r2SCAN+U shifted to the HSE06 gap predicts that CuMoF6 (P-1) has a long-wavelength refractive index of 1.75, an electronic dielectric constant of 3.08, an optical constant n at 589 nm of 1.99, a static electronic birefringence of 0.136, an optical anisotropy Δn (589 nm) of 0.465 and an optical absorption edge at 1 μm⁻¹ (direct transitions only) of 2.25 eV. r2SCAN+rVV10 gives K2SnTe3 (Cmce) a distance between the nearest tin and tellurium atoms of 2.74 Å and a distance between the nearest potassium and tellurium atoms of 3.51 Å. HSE06 hybrid DFT predicts that CaLa2MoO6 (P21/c) has a largest unsigned sphere-projected magnetic moment among molybdenum sites of 1.07 μB. r2SCAN meta-GGA gives rhombohedral Ca-Mg-Zn-In compound Ca4MgZnIn2 (R-3m, No. 166) a bare conduction-electron plasma energy Ep of 4.11 eV, a lowest plasmon energy ħω_pl of 10.41 eV, a LSPR quality factor −ε′/ε″ (λ = 633 nm) of 0.02, a solar absorptivity of the opaque material of 37 %, a T_lum (film thickness 10 nm) of 26 % and a hyperbolic bandwidth of 0.00 eV. r2SCAN+U+rVV10 gives monoclinic bismuth iron chloride BiFe2Cl8 (C2/m, No. 12) a VB1–VB2 splitting in the spin channel of the VBM of 1.14 eV. r2SCAN meta-GGA predicts that CaTa4S8 (P63/mmc) has a Ca-3d N(EF) per eV per Ca atom of 0.077, a Ta-5d N(EF) per eV per Ta atom of 0.68 and a S-3p N(EF) per eV per S atom of 0.079. r2SCAN meta-GGA predicts that Zr4N (Cmce) has a CIE 1976 lightness of 78, a redness (a*) of 1, a color parameter b* of 2 and a C*ab of 2. r2SCAN meta-GGA predicts that tetragonal strontium palladium copper arsenide Sr2Pd3CuAs4 (P-4m2, No. 115) has a worst-axis resistivity scaling figure of merit ρ0 × λ of 30.0 ×10⁻¹⁶ Ω m².